MgW4Ir5 (P4/mmm, tetragonal), substitutional chromium on the tungsten site (site 1 of 2), sublattice concentration 1/16
functional: r2SCAN meta-GGA
substitution energy: 0.33 eV

SrSi2 (P4332), Al substituting for Si, 1 in 16
functional: DFT-LDA
remark: doubtful: it includes the strain energy of another functional's geometry
substitution energy: 0.18 eV

Y2Pd4ZnSi3 (P-4m2, tetragonal), substitutional silver on the zinc site, sublattice concentration 1/4
functional: DFT (PBEsol)
substitution energy: 1.04 eV

D024 TiPd3 (P63/mmc, hexagonal), substitutional platinum on the titanium site (site 1 of 2), sublattice concentration 1/12
functional: DFT (PBEsol)
remark: doubtful
substitution energy: 2.66 eV